{"compound": "pristine Mo(110)", "system": "reaction [C2H3N3]* + Mo(CO)6 → [C2H3N3]Mo(CO)5* + CO at a full inhibitor layer of 1,2,4-triazole (bound by triazole → C2H3N3*; 2.6 per nm²), in-plane cell area 1.54 nm²", "method": "optB88-vdW//r²SCAN+rVV10", "remark": "not checked against measurements", "reaction energy from the separated reactants to the adsorbed products [eV]": -1.51, "overall reaction energy, separated reactants to separated products [eV]": -0.11}
{"compound": "pristine Ru(0001)", "system": "reaction CoCp(CO)2 → C7H4CoO2* + H* (by C-H scission; CoCp(CO)2 = dicarbonyl(cyclopentadienyl)cobalt) at a full inhibitor layer of (dimethylamino)trimethylsilane (bound by SiMe3(NMe2) → SiC5H14N* + ½ H2; 1.9 per nm²), in-plane cell area 1.57 nm²", "method": "rev-vdW-DF2//r²SCAN+rVV10", "remark": "not checked against measurements; the inhibitors move aside, over an unknown barrier", "reaction energy from the separated reactants to the adsorbed products [eV]": -1.54}
{"compound": "amorphous SiO2 with a surface OH concentration of 4.1 per nm²", "system": "reaction O-H* + (O)2ZrCl2* → (O)3ZrCl* + HCl (later ligand exchange; following O-H* + ZrCl4 → O-ZrCl3* + HCl and then O-H* + O-ZrCl3* → (O)2ZrCl2* + HCl; the grafted Zr is bonded to two O and one OH of the surface), in-plane supercell area 1.45 nm²", "method": "RPBE//r²SCAN+rVV10", "remark": "not checked against measurements; one patch of a glass that a learned potential made", "E_rxn to fully separated products [eV]": 0.87, "reaction energy to the adsorbed products, before desorption [eV]": 0.68, "desorption energy of the gas-phase product [eV]": 0.19}
{"compound": "amorphous Si3N4 with 4.3 NH2 and 4.3 NH per nm²", "system": "reaction C6H5S* + H* → PhSH at a full inhibitor layer of benzenethiol (bound by PhSH + NH2* → C6H5S* + NH3; 3.4 per nm²), 1.16 nm² cell", "method": "HSE06-D3(BJ)//r²SCAN+rVV10", "remark": "r2SCAN+rVV10 missed its lab check on layers' densities and losses; its edge-sharing tetrahedra may be unusually reactive; one patch of a glass that a learned potential made; the slab has a lower form", "reaction energy before product desorption [eV]": 3.12, "E_rxn, separated final state [eV]": 4.09, "E_des of the gaseous product [eV]": 0.97}